Calculated properties

gaseous (CF3)2C=CH2, name: hexafluoroisobutene; ωB97X-D3(BJ); Hirshfeld group charge of CH2 0.11 e; minimum Hirshfeld atomic charge among C atoms with no attached H -0.11 e; Hirshfeld charge of the most positive C site with no H attached 0.21 e; Hirshfeld charge on each F atom -0.08 e